compound & symmetry & method & total energy relative to the hexagonal close-packed (A3) phase [meV atom⁻¹] \\
\hline
Co & Fd$\bar{3}$m & MEAM (force field) & 145.4 \\